Within LDA, Ru3W5 (No. 123) is found to have a formation energy of 0.30 eV/atom.
Within SCAN, Ta3AlC2 (P63/mmc) (at 8 GPa) is found to have a density of states within about 0.4 eV of the Fermi level of 0.159 states/eV per atom.